r2SCAN+rVV10 shifted to the HSE06 gap run on ThTe3 (P21/m) finished: α_direct at λ = 589 nm = 9.8 per μm
r2SCAN+rVV10 shifted to the HSE06 gap run on Rb2NbPdS4 (Fddd) finished: α_direct at λ = 589 nm = 5.8 per μm
r2SCAN run on Pd5PtSn4 (Immm) finished: main component V_zz of the EFG tensor at Pt = 3.41 ×10²¹ V/m², quadrupole asymmetry parameter for platinum = 0.81
r2SCAN with HSE06 band edges run on B1 barium oxide, Cl on the O site (Cl_O), in the growth that favours it most (remark: further charges may be stable) finished: E_form (E_F at midgap) = -0.54 eV
r2SCAN run on AlIrMnPt (I-4m2) finished: magnitude of e²qQ/h at the Ir site = 313 MHz, highest zero-field quadrupole resonance frequency of the Ir nuclei = 156 MHz, main component V_zz of the EFG tensor at Pt = 18.3 ×10²¹ V/m², quadrupole asymmetry parameter for platinum = 0.00
HSE06 + SOC run on Sb2SiTe4 (R-3m), electrons finished: thermoelectric power at 900 K and a carrier density of 1e+19 cm⁻³ = -69 μV K⁻¹
r2SCAN + SOC run on FePt4 (R-3m) finished: magnetocrystalline anisotropy coefficient = -2.20 MJ/m³, MAE = -1.0 meV per magnetic atom
r2SCAN run on amorphous Sb5Se72Te23 finished: DC dielectric constant = 12.543